DFT results

Task: estimate the r2SCAN+rVV10 result for wurtzite AlN with Hf on 4.17% of the cation sites and C on 4.17% of the anion sites (stress-free, one quasi-random Al46Hf2C2N46 cell, single domain) (remark: not checked against measurements).
Answer: stress-form piezoelectric constant (e33) 1.96 C/m², stress-form piezoelectric constant (e31) -0.68 C/m², stress-form piezoelectric constant (e15) -0.28 C/m² and e31,eff of a substrate-clamped thin film -1.29 C/m²

Task: estimate the r2SCAN+rVV10 result for Hf0.5Zr0.5O2:Sn (Pca2₁, Sn on 6.25% of cation sites) (stress-free, one quasi-random Hf15Zr15Sn2O64 cell, single domain, axis 1 the long one and 3 along the polarization as counted from fluorite) (remark: not checked against measurements).
Answer: stress-form piezoelectric constant (e33) -1.80 C/m², stress-form piezoelectric constant (e31) -2.17 C/m², stress-form piezoelectric constant (e32) -1.81 C/m², stress-form piezoelectric constant (e15) -0.34 C/m² and stress-form piezoelectric constant (e24) 0.59 C/m²